First-principles data

crystal	symmetry	case	functional	remark	result
YPt5Pd2 intermetallic	Pbam, No. 55	Ni dopant on a Pd site, 1 in 8	r2SCAN meta-GGA	-	lattice constant a 5.645 Å; unit-cell edge length b 11.50 Å; c-axis lattice parameter 3.977 Å; average distance from the impurity site to the 12 nearest atoms 2.814 Å; relative variation of the volume per atom -0.447 %
lithium barium gallium sulfide (LiBa2GaS4)	P21/m, No. 11	-	HSE06 hybrid DFT	-	lattice constant a 7.233 Å; unit-cell edge length b 7.008 Å; c-axis lattice parameter 8.245 Å
LaScGa6	P4/mmm	Al substituting for Ga (next to 8 Ga, 2 La and 2 Sc), 1 in 24	r2SCAN meta-GGA	doubtful: the cells may differ in a second way, such as a distortion that only some of them made, so their differences needn't come from the stated change	lattice constant a 4.243 Å; c-axis lattice parameter 8.713 Å; average distance from the impurity site to the 12 nearest atoms 2.965 Å; relative variation of the volume per atom 0.536 %
hexagonal Nb5Si3	-	Pt dopant on a Si site, 16.7% Pt	r2SCAN meta-GGA	-	lattice constant a 7.584 Å; c-axis lattice parameter 5.239 Å; average distance from the impurity site to the 11 nearest atoms 2.808 Å; relative variation of the volume per atom 1.305 %
Y2S2Se	Immm, No. 71	P dopant on a S site, 1 in 14	r2SCAN meta-GGA	-	lattice constant a 4.050 Å; unit-cell edge length b 5.404 Å; c-axis lattice parameter 12.66 Å; average distance from the impurity site to the 4 nearest atoms 2.784 Å; relative variation of the volume per atom 0.163 %
MnFe3Al4	P4/mmm	Co substituting for Fe (site 2 of 2), 1 in 12	r2SCAN meta-GGA	doubtful: the cells may be in different spin or electronic states, so their differences needn't come from the stated change	lattice constant a 2.861 Å; c-axis lattice parameter 12.21 Å; average distance from the impurity site to the 8 nearest atoms 2.457 Å; relative variation of the volume per atom 1.779 %
La2Au4AgGa3	C222	In substituting for Au (site 2 of 3), 1 in 12	r2SCAN meta-GGA	doubtful: the cells may differ in a second way, such as a distortion that only some of them made, so their differences needn't come from the stated change	lattice constant a 6.323 Å; unit-cell edge length b 6.431 Å; c-axis lattice parameter 10.56 Å; average distance from the impurity site to the 4 nearest atoms 2.757 Å; relative variation of the volume per atom 0.654 %
Ag2In2SeTe3	C2, No. 5	Si dopant on an In site, 1 in 8	r2SCAN meta-GGA	-	lattice constant a 14.02 Å; unit-cell edge length b 6.429 Å; c-axis lattice parameter 6.402 Å; average distance from the impurity site to the 4 nearest atoms 2.599 Å; relative variation of the volume per atom -1.016 %